First-principles data

According to rev-vdW-DF2, SiHF/Rh(211) (remark: some starts fell apart, so it may be short-lived) has a minimum adsorbate–surface Si–Rh distance of 2.29 Å, a minimum adsorbate–surface H–Rh distance of 1.70 Å, a F-Si bond length of the adsorbed species of 1.61 Å and a Si-H bond length of the adsorbed species of 1.76 Å.

At the rev-vdW-DF2 level, SiHF2 adsorbed on Si-terminated MnP-type RhSi(011) (axes b < a < c) shows a minimum adsorbate–surface Si–Rh distance of 2.32 Å, a minimum adsorbate–surface H–Rh distance of 1.78 Å, a longest fluorine-silicon bond length in the adsorbate of 1.62 Å and a Si-H bond length of the adsorbed species of 1.67 Å.